Q: What does LDA give for Al2SiS in I-42d, No. 122?
A: The atomic volume is 21 Å³ per atom.

Q: What does SG4 give for Ta4Mo2ZnGa3 in Amm2, No. 38?
A: The atomic volume is 16 Å³ per atom.

Task: estimate the PBEsol result for Hg4BeSTe4 in Cm.
Answer: atomic volume 30 Å³ per atom

Q: What does PBEsol give for Ti8Mn2Co5Rh in I4/mmm?
A: The atomic volume is 13 Å³ per atom.

Task: estimate the r²SCAN result for Mg3Ga2Al in Ibam, No. 72.
Answer: atomic volume 20 Å³ per atom

Task: estimate the r²SCAN result for CaY2O4 in Fd-3m, No. 227.
Answer: atomic volume 16 Å³ per atom

Task: estimate the r²SCAN result for SrTe2 in C2/c, No. 15.
Answer: atomic volume 37 Å³ per atom

Task: estimate the HSE06 result for Mg2STe in P3m1.
Answer: atomic volume 28 Å³ per atom

Task: estimate the r²SCAN result for lanthanum yttrium oxide (LaYO3) in R-3, No. 148.
Answer: atomic volume 16 Å³ per atom

Task: estimate the HSE06+D3 result for ordered Sn0.5Si0.5SSe in P-1, No. 2.
Answer: atomic volume 23 Å³ per atom

Task: estimate the HISS result for Ta2Ni3Rh in Amm2, No. 38.
Answer: atomic volume 13 Å³ per atom

Q: What does r2SCANh give for KNa2Au3AsP in R3m, No. 160?
A: The atomic volume is 24 Å³ per atom.

Task: estimate the r²SCAN result for BaZnBiSb in I4/mmm, No. 139.
Answer: atomic volume 31 Å³ per atom

Q: What does PBEsol give for Li2CdCoN2 in Cm, No. 8 (remark: doubtful: a reported test of magnetic order or of stability may not show what is said of it)?
A: The atomic volume is 11 Å³ per atom.

Q: What does SevenNet-l3i5 (machine-learned potential) give for GdRuO4 in P2_1/c, No. 14 (remark: not the ground state)?
A: The atomic volume is 13 Å³ per atom.

Task: estimate the PET-OMat-S (machine-learned potential) result for LaAl2Si2 in Fmmm, No. 69.
Answer: atomic volume 20 Å³ per atom